Si₂Cl₆ on CH₃CH(CH₃)O-covered C54 TiSi₂(111) (Si-terminated, initially 3.7 CH₃CH(CH₃)O/nm²), 1.36 nm² cell
functional: rev-vdW-DF2
remark: this method missed its lab check on clean surfaces; the surface itself rearranges
ΔE_ads (negative for stable adsorption): -0.57 eV
adsorption energy difference from the bare surface (positive if weaker): -0.08 eV

MgCp2 adsorbed on bare β-Ga2O3(010), coverage 0.73 per nm², intact
functional: r2SCAN+rVV10
remark: not checked against measurements; partly dissociated, with a bond stretched by over 18%; the surface is metastable, as it has a lower form; a bond of the surface opens
binding energy to the surface (negative if bound): -4.17 eV

I adatom on Cp-covered Rh(111) (1.9 Cp nm⁻²), 1.57 nm² cell
functional: RPBE//rev-vdW-DF2
remark: the same calculation in rev-vdW-DF2 missed its lab check on clean surfaces
ΔE_ads (negative for stable adsorption): -2.55 eV

CH₃CH(CH₃)NCHCH₃/NiAl(100) (Al-terminated)
functional: r2SCAN+rVV10//rev-vdW-DF2
remark: the same calculation in rev-vdW-DF2 missed its lab check
ΔE_ads (negative for stable adsorption): -2.60 eV
E_f [CH₄(g)/NH₃(g)/H₂(g) reference]: 2.52 eV

IrH(PF3)4 adsorbed on Ir(111) precovered with 5.6 NH per nm², 1.61 nm² cell
functional: RPBE//rev-vdW-DF2
remark: the same calculation in rev-vdW-DF2 missed its lab check on clean surfaces; the layer has a lower arrangement that the search missed; the search may have missed a lower arrangement of the layer
ΔE_ads (negative for stable adsorption): 0.31 eV

C₂H₆ adsorbate on a bare m-HfO₂(001) slab, coverage 0.95 per nm², intact
functional: ωB97M-V//r2SCAN+rVV10
remark: the surface is metastable, as it has a lower form
binding energy to the surface (negative if bound): -0.40 eV

SiH2(NHtBu)2 adsorbed on hydroxylated wurtzite ZnO(0001), with 5.6 bridging OH per nm², coverage 0.69 per nm², intact
functional: rev-vdW-DF2//r2SCAN+rVV10
remark: not checked against measurements; the slab has an unscreened polarization field; a bond of the surface opens
binding energy to the surface (negative if bound): -1.85 eV

InMe3 adsorbed on hydroxylated α-Al2O3(0001), with 5.1 terminal OH and 5.1 bridging OH per nm², coverage 0.73 per nm², intact
functional: rev-vdW-DF2//r2SCAN+rVV10
remark: not checked against measurements; partly dissociated, with a bond stretched by over 18%; a bond of the surface opens
binding energy to the surface (negative if bound): -0.87 eV

HNMe2 adsorbed on bare tetragonal SrTiO3(001), SrO-ended, coverage 0.83 per nm², intact
functional: RPBE-D3//r2SCAN+rVV10
remark: the real surface's reconstruction is left out
binding energy to the surface (negative if bound): -0.85 eV

Ru(acac)2(CO)2 adsorbed on Ru(10-15) precovered with 10.6 B per nm², 1.69 nm² cell, acac: acetylacetonate
functional: rev-vdW-DF2
remark: this method missed its lab check on clean surfaces; the surface itself rearranges; the search may have missed a lower arrangement of the layer
ΔE_ads (negative for stable adsorption): -2.88 eV

SiH₃N(CH₃)₂ adsorbed on the Si-terminated (10-12) face of TaSi₂ after preadsorption of 7.9 CH₃ species per nm², 1.53 nm² cell
functional: optB88-vdW//rev-vdW-DF2
remark: the same calculation in rev-vdW-DF2 missed its lab check on clean surfaces; the surface itself rearranges; an adsorbed state may be short-lived; it may split as it lands; the layer has a lower arrangement that the search missed
ΔE_ads (negative for stable adsorption): -0.62 eV

H₂ on the Si-terminated tetragonal WSi₂(112) surface at an initial O coverage of 12.1 atoms/nm², 1.24 nm² cell
functional: RPBE//rev-vdW-DF2
remark: the same calculation in rev-vdW-DF2 missed its lab check on clean surfaces; the surface itself rearranges; may include a further rebuilding of the surface
ΔE_ads (negative for stable adsorption): 0.02 eV
adsorption energy difference from the bare surface (positive if weaker): 0.01 eV